calcium zinc germanide Ca6Zn5Ge in No. 65 | r2SCAN meta-GGA | modulus of rigidity 27.2 GPa | Young's modulus 66.2 GPa | ν 0.22 | crystal density 3.66 g/cc | bulk modulus −V(∂P/∂V) 39.0 GPa | A^U 0.70
KP4N7 in Pnma | r2SCAN meta-GGA | modulus of rigidity 90.3 GPa | Young's modulus 219 GPa | ν 0.21 | crystal density 3.07 g/cc | bulk modulus −V(∂P/∂V) 127 GPa | A^U 0.15
Y4As3P in No. 65 | r2SCAN meta-GGA | modulus of rigidity 58.9 GPa | Young's modulus 143 GPa | ν 0.21 | crystal density 5.23 g/cc | bulk modulus −V(∂P/∂V) 83.4 GPa | A^U 0.40
V3CrAl2C2 in P3m1 | r2SCAN meta-GGA | modulus of rigidity 136 GPa | Young's modulus 322 GPa | ν 0.19 | crystal density 5.00 g/cc | bulk modulus −V(∂P/∂V) 170 GPa | A^U 0.02
PtAsS4 in No. 12 | r2SCAN+rVV10 | modulus of rigidity 21.5 GPa | Young's modulus 54.9 GPa | ν 0.28 | crystal density 5.54 g/cc | bulk modulus −V(∂P/∂V) 31.0 GPa | A^U 5.2
strontium iridium oxide SrIrO4 in No. 57 | r2SCAN meta-GGA | modulus of rigidity 64.8 GPa | Young's modulus 167 GPa | ν 0.29 | crystal density 7.58 g/cc | bulk modulus −V(∂P/∂V) 129 GPa | A^U 1.1
Zn2(PO4)F in No. 15 | r2SCAN meta-GGA | modulus of rigidity 48.0 GPa | Young's modulus 129 GPa | ν 0.34 | crystal density 4.63 g/cc | bulk modulus −V(∂P/∂V) 132 GPa | A^U 0.29
Y8CN3 in No. 166 | r2SCAN+rVV10 | modulus of rigidity 27.8 GPa | Young's modulus 74.5 GPa | ν 0.34 | crystal density 4.95 g/cc | bulk modulus −V(∂P/∂V) 77.3 GPa | A^U 14
iridium germanide IrGe2 in No. 225 | r2SCAN meta-GGA | modulus of rigidity 25.1 GPa | Young's modulus 71.5 GPa | ν 0.42 | crystal density 10.8 g/cc | bulk modulus −V(∂P/∂V) 157 GPa | A^U 0.06
Cu3Mn(SeO3)4 in No. 2 | r2SCAN+U | modulus of rigidity 39.0 GPa | Young's modulus 97.4 GPa | ν 0.25 | crystal density 5.28 g/cc | bulk modulus −V(∂P/∂V) 62.9 GPa | A^U 0.53
intermetallic Y2NiGa in No. 11 | r2SCAN meta-GGA | modulus of rigidity 25.8 GPa | Young's modulus 68.9 GPa | ν 0.34 | crystal density 5.82 g/cc | bulk modulus −V(∂P/∂V) 67.3 GPa | A^U 2.0
cesium copper selenide CsCu4Se3 in No. 123 | r2SCAN meta-GGA | modulus of rigidity 16.4 GPa | Young's modulus 43.7 GPa | ν 0.33 | crystal density 6.14 g/cc | bulk modulus −V(∂P/∂V) 43.0 GPa | A^U 1.3
MnFe3Sn2(PO4)6 in R3 | r2SCAN+U | modulus of rigidity 50.9 GPa | Young's modulus 136 GPa | ν 0.33 | crystal density 3.86 g/cc | bulk modulus −V(∂P/∂V) 132 GPa | A^U 0.22
Ga5Al2 in P4/mbm | r2SCAN meta-GGA | modulus of rigidity 16.2 GPa | Young's modulus 44.9 GPa | ν 0.38 | crystal density 5.49 g/cc | bulk modulus −V(∂P/∂V) 64.7 GPa | A^U 0.76
intermetallic Y6PdCu5 in No. 65 | r2SCAN meta-GGA | modulus of rigidity 35.8 GPa | Young's modulus 93.1 GPa | ν 0.30 | crystal density 6.34 g/cc | bulk modulus −V(∂P/∂V) 78.1 GPa | A^U 0.00
intermetallic TaNiPt2 in No. 139 | r2SCAN meta-GGA | modulus of rigidity 120 GPa | Young's modulus 314 GPa | ν 0.31 | crystal density 18.1 g/cc | bulk modulus −V(∂P/∂V) 276 GPa | A^U 0.63
intermetallic ScTiCo4Al2 in No. 123 | r2SCAN meta-GGA | modulus of rigidity 109 GPa | Young's modulus 261 GPa | ν 0.20 | crystal density 6.21 g/cc | bulk modulus −V(∂P/∂V) 146 GPa | A^U 0.07
intermetallic SrSn in No. 63 | r2SCAN meta-GGA | modulus of rigidity 23.5 GPa | Young's modulus 57.8 GPa | ν 0.23 | crystal density 4.91 g/cc | bulk modulus −V(∂P/∂V) 36.1 GPa | A^U 0.27; vs measured: density = 5.02 g/cm³ (CrB type, X-ray diffraction)
intermetallic ScNiPt4Ga2 in No. 123 | r2SCAN meta-GGA | modulus of rigidity 62.5 GPa | Young's modulus 170 GPa | ν 0.36 | crystal density 14.5 g/cc | bulk modulus −V(∂P/∂V) 197 GPa | A^U 0.49
intermetallic Sc4Ni2IrCu in No. 166 | r2SCAN meta-GGA | modulus of rigidity 56.1 GPa | Young's modulus 146 GPa | ν 0.30 | crystal density 7.07 g/cc | bulk modulus −V(∂P/∂V) 122 GPa | A^U 0.00
TmAgP2Se6 in No. 163 | r2SCAN+rVV10 | modulus of rigidity 14.7 GPa | Young's modulus 37.4 GPa | ν 0.27 | crystal density 5.38 g/cc | bulk modulus −V(∂P/∂V) 23.7 GPa | A^U 1.3
Y4ZnSe2S in No. 10 | r2SCAN meta-GGA | modulus of rigidity 44.3 GPa | Young's modulus 111 GPa | ν 0.25 | crystal density 5.37 g/cc | bulk modulus −V(∂P/∂V) 74.5 GPa | A^U 1.0
scandium carbodiimide in No. 12 | r2SCAN meta-GGA | modulus of rigidity 58.0 GPa | Young's modulus 151 GPa | ν 0.30 | crystal density 2.90 g/cc | bulk modulus −V(∂P/∂V) 110 GPa | A^U 2.3
La5SiTe4 in No. 87 | r2SCAN+rVV10 | modulus of rigidity 30.8 GPa | Young's modulus 78.8 GPa | ν 0.28 | crystal density 6.17 g/cc | bulk modulus −V(∂P/∂V) 59.2 GPa | A^U 2.4
Ag2CdSiS4 in No. 121 | r2SCAN meta-GGA | modulus of rigidity 16.9 GPa | Young's modulus 46.7 GPa | ν 0.38 | crystal density 4.51 g/cc | bulk modulus −V(∂P/∂V) 63.9 GPa | A^U 0.47
indium chromium sulfide InCrS2 in No. 8 | r2SCAN meta-GGA | modulus of rigidity 19.1 GPa | Young's modulus 46.5 GPa | ν 0.22 | crystal density 4.43 g/cc | bulk modulus −V(∂P/∂V) 21.4 GPa | A^U 3.1
manganese indium aluminum fluoride MnInAlF6 in No. 149 | r2SCAN+U | modulus of rigidity 11.8 GPa | Young's modulus 32.4 GPa | ν 0.37 | crystal density 3.58 g/cc | bulk modulus −V(∂P/∂V) 35.8 GPa | A^U 1.3
potassium barium phosphate in No. 62 | r2SCAN meta-GGA | modulus of rigidity 31.1 GPa | Young's modulus 79.7 GPa | ν 0.28 | crystal density 4.13 g/cc | bulk modulus −V(∂P/∂V) 61.0 GPa | A^U 0.13; vs measured: KBaPO4 (Pnma): density = 4.14 g/cm³ (Eu-doped)
SnS2O6F2 in P21/c | r2SCAN+rVV10 | modulus of rigidity 11.3 GPa | Young's modulus 28.6 GPa | ν 0.27 | crystal density 3.38 g/cc | bulk modulus −V(∂P/∂V) 19.7 GPa | A^U 1.8
Sr3Pd4Si4 in Immm | r2SCAN meta-GGA | modulus of rigidity 38.5 GPa | Young's modulus 100 GPa | ν 0.31 | crystal density 5.77 g/cc | bulk modulus −V(∂P/∂V) 84.6 GPa | A^U 0.12
barium silver sulfide Ba2Ag2S3 in No. 12 | r2SCAN+rVV10 | modulus of rigidity 16.0 GPa | Young's modulus 43.8 GPa | ν 0.36 | crystal density 5.55 g/cc | bulk modulus −V(∂P/∂V) 52.8 GPa | A^U 11
iron molybdenum selenide FeMo2Se4 in No. 2 | r2SCAN meta-GGA | modulus of rigidity 32.2 GPa | Young's modulus 79.8 GPa | ν 0.24 | crystal density 6.41 g/cc | bulk modulus −V(∂P/∂V) 50.4 GPa | A^U 1.8